Calculated properties

| Formula | System | Method | Remark | Result |
|---|---|---|---|---|
| non-crystalline Si3N4 with 4.3 surface NH2 and 4.3 surface NH per square nanometer | reaction [C6H5S]* + MoO2Cl2 → Cl* + [C6H5S]MoO2Cl at a full inhibitor layer of benzenethiol (bound by PhSH + NH2* → C6H5S* + NH3; 3.4 per nm²), less one molecule per cell,, cell footprint 1.16 nm², gas pressure set to 10 Pa | transition-state theory on HSE06-D3(BJ)//r2SCAN+rVV10 | not checked against measurements; its edge-sharing tetrahedra may be unusually reactive; one patch of a glass that a learned potential made; the slab has a lower form; with estimated vibrations | log10 of the net rate per site in s⁻¹ at 250 °C, ignoring competing reactions -9.9; log10 of the net rate per site in s⁻¹ at 400 °C, ignoring competing reactions -7.7; log10 of the net rate per site in s⁻¹ at 550 °C, ignoring competing reactions -6.3 |
| amorphous SiO2 with 4.1 OH per nm² | reaction O-[C3H9Si]* + HfCp2Cl2 → O-Hf(C5H5)2Cl* + [C3H9Si]Cl (HfCp2Cl2 = dichlorobis(cyclopentadienyl)hafnium) at a full inhibitor layer of (dimethylamino)trimethylsilane (bound by SiMe3(NMe2) + H* → SiC3H9* + C2H7N; 2.8 per nm²), less one molecule per cell,, 1.45 nm² cell, gas at 10 Pa | transition-state theory on optB88-vdW//r2SCAN+rVV10 | not checked against measurements; a higher saddle may lie on the way; one patch of a glass that a learned potential made; the slab has a lower form; with estimated vibrations | log10 of the net rate per site in s⁻¹ at 150 °C, ignoring competing reactions -26.7; log10 of the net rate per site in s⁻¹ at 250 °C, ignoring competing reactions -22.0; log10 of the net rate per site in s⁻¹ at 350 °C, ignoring competing reactions -18.8 |
| amorphous Al2O3 with 7.2×10¹⁴ OH/cm² | reaction [C6H13S]* + Mo(CO)6 → [C6H13S]Mo(CO)5* + CO at a full inhibitor layer of hexanethiol (bound by HexSH + OH* → C6H13S* + H2O; 4.5 per nm²), less one molecule per cell,, cell footprint 1.11 nm², gas pressure set to 10 Pa | transition-state theory on rev-vdW-DF2//r2SCAN+rVV10 | not checked against measurements; one patch of a glass that a learned potential made; the slab has a lower form; with estimated vibrations | log10 of the net rate per site in s⁻¹ at 150 °C, ignoring competing reactions -26.4; log10 of the net rate per site in s⁻¹ at 250 °C, ignoring competing reactions -21.4; log10 of the net rate per site in s⁻¹ at 350 °C, ignoring competing reactions -18.0 |
| bare ruthenium(0001) | reaction Ta(NMe2)5 → Ta(NMe2)4* + NMe2* (Ta(NMe2)5 = pentakis(dimethylamido)tantalum) at a full inhibitor layer of bis(dimethylamino)dimethylsilane (bound by SiMe2(NMe2)2 → SiC6H17N2* + ½ H2; 1.9 per nm²), less one molecule per cell,, cell footprint 1.57 nm², gas pressure set to 10 Pa | transition-state theory on rev-vdW-DF2//r2SCAN+rVV10 | not checked against measurements; an unconfirmed saddle; the inhibitors move aside, over an unknown barrier; the product can fall back, so it assumes a further step that takes 1 s; with estimated vibrations | log10 of the net rate per site in s⁻¹ at 150 °C, ignoring competing reactions -8.6; log10 of the net rate per site in s⁻¹ at 250 °C, ignoring competing reactions -10.0; log10 of the net rate per site in s⁻¹ at 350 °C, ignoring competing reactions -11.5 |
| clean (100)-oriented TiN surface | reaction [C4H9O3P]H* + MoOCl4 → [C4H9O3P]MoOCl3* + HCl at a full inhibitor layer of butylphosphonic acid (bound by BuPO3H2 → PC4H10O3* + ½ H2; 5.6 per nm²), cell footprint 1.78 nm², gas pressure set to 10 Pa | transition-state theory on rev-vdW-DF2//r2SCAN+rVV10 | not checked against measurements; each molecule is taken to wait as the bound ion; from a constrained structure, not a true saddle; its electronic state is in doubt; the adsorbed precursor is ionized, so this holds only at about one per cell; the final products' energy is unknown; with estimated vibrations | log10 of the net rate per site in s⁻¹ at 250 °C, ignoring competing reactions -53.2; log10 of the net rate per site in s⁻¹ at 400 °C, ignoring competing reactions -41.8; log10 of the net rate per site in s⁻¹ at 550 °C, ignoring competing reactions -34.5 |
| bare W(110) | reaction HfCp(NMe2)3 → Hf(C5H5)(NMe2)2* + NMe2* (HfCp(NMe2)3 = (cyclopentadienyl)tris(dimethylamido)hafnium) at a full inhibitor layer of benzaldehyde (bound by benzaldehyde → C7H5O* + ½ H2; 2.0 per nm²), 1.48 nm² cell, gas at 10 Pa | transition-state theory on r2SCAN+rVV10 | not checked against measurements; from a constrained structure, not a true saddle; the final products' energy is unknown; the inhibitors move aside, over an unknown barrier; with estimated vibrations | log10 of the net rate per site in s⁻¹ at 150 °C, ignoring competing reactions -34.7; log10 of the net rate per site in s⁻¹ at 250 °C, ignoring competing reactions -29.4; log10 of the net rate per site in s⁻¹ at 350 °C, ignoring competing reactions -25.8 |
| amorphous HfO2 with 6.7×10¹⁴ OH/cm² | reaction C3H7O* → C3H6 + O* + H* at a full inhibitor layer of isopropanol (bound by iPrOH + OH* → C3H7O* + H2O; 5.0 per nm²), lateral cell area: 1.19 nm² | transition-state theory on ωB97M-V//r2SCAN+rVV10 | r2SCAN+rVV10 missed its lab check on layers' densities and losses; a lower path may exist; one patch of a glass that a learned potential made; the loss may only thin the layer; with estimated vibrations | log10 of the net rate per site in s⁻¹ at 150 °C, ignoring competing reactions -12.5; log10 of the net rate per site in s⁻¹ at 250 °C, ignoring competing reactions -7.6; log10 of the net rate per site in s⁻¹ at 350 °C, ignoring competing reactions -4.3; log10 of the net rate per site in s⁻¹ at 450 °C, ignoring competing reactions -1.8 |
| bare copper(111) | reaction Hf(NMe2)4 → C8H23HfN4* + H* (by C-H scission; Hf(NMe2)4 = tetrakis(dimethylamido)hafnium) at a full inhibitor layer of pyridine (bound by pyridine → C5H4N* + ½ H2; 4.7 per nm²), less one molecule per cell,, cell footprint 1.48 nm², gas pressure set to 10 Pa | transition-state theory on rev-vdW-DF2//r2SCAN+rVV10 | not checked against measurements; a product has no bond to the surface, and might desorb; assumes that the H is carried off; from a constrained structure, not a true saddle; with estimated vibrations | log10 of the net rate per site in s⁻¹ at 150 °C, ignoring competing reactions -14.0; log10 of the net rate per site in s⁻¹ at 250 °C, ignoring competing reactions -12.4; log10 of the net rate per site in s⁻¹ at 350 °C, ignoring competing reactions -11.3 |